Calculated properties

PtNiSi2 (P21/m)
functional: DFT-LDA
formation enthalpy: -0.7 eV per atom

CaMg5La2 (I4/mmm), (100) surface, 5.0 Å film
functional: HSE
calculated band gap E_g: 0.0 eV

LaBr3, (0001) film, about 11 Å thick, with I for the outermost Br
functional: HSE
calculated minimum direct band gap: 3.943 eV

C15 ZrCr2 (Fd-3m), neutral antisite zirconium on the chromium sublattice (Zr_Cr), cell size N_atoms = 24
functional: r²SCAN
average displacement of first-nearest-neighbor atoms away from the defect site: 0.131 Å
maximum host-atom displacement: 0.131 Å

ordered CdS0.25Te0.75 (Pmn21)
functional: SOGGA
calculated largest spacing between adjacent energy levels near the Fermi level: 0.642 eV
calculated highest occupied to lowest unoccupied eigenvalue gap: 0.642 eV

Zr2CrZn (P4/mmm)
functional: r²SCAN
remark: doubtful: a missing or small moment may come from starting with too little spin, or none
formation enthalpy: 0.0 eV per atom

SrNiGa3 (I4mm), (100) surface, 6.4 Å film
functional: HSE
calculated band gap E_g: 0.0 eV

PtCoGa (P-1)
functional: HSE
electronic DOS in a window of about ±0.4 eV centered on the Fermi energy: 0.285 states/eV per atom
spin polarization near the Fermi level: -6.10 %
largest single-site spin moment (m_max): 2.027 μB